{"formula": "CaY8", "sg": "I4/mmm", "case": "neutral C interstitial, 27-atom cell", "xc": "MS-PBEl", "D(E) averaged from about 0.4 eV below to about 0.4 eV above E_F [states/eV per atom]": 1.611}
{"formula": "Hf₆C₅O", "sg": "C2/m", "xc": "DFT-PBEsol", "D(E) averaged from about 0.4 eV below to about 0.4 eV above E_F [states/eV per atom]": 0.196, "G_Hill [GPa]": 192.0, "Hill-averaged Young's modulus [GPa]": 456.7, "Poisson's ratio (Voigt–Reuss–Hill average)": 0.190, "polycrystalline P-wave velocity [km s⁻¹]": 6.192, "transverse elastic wave velocity in the polycrystal [km s⁻¹]": 3.832}
{"formula": "CmPt₂", "sg": "Fd3̄m", "case": "neutral Pt substituting for Cm (PtCm), 24-atom host supercell", "xc": "DFT-PBEsol", "D(E) averaged from about 0.4 eV below to about 0.4 eV above E_F [states/eV per atom]": 0.588, "spin polarisation near the Fermi level [%]": -1.26, "M_tot per cell [μ_B]": 48.29, "largest single-site spin moment (m_max) [μ_B]": 6.696}
{"formula": "Fe4Pd3Ni", "sg": "I4/mmm", "xc": "BEEF-vdW", "D(E) averaged from about 0.4 eV below to about 0.4 eV above E_F [states/eV per atom]": 0.726, "spin polarisation near the Fermi level [%]": -58.55, "largest single-site spin moment (m_max) [μ_B]": 2.845}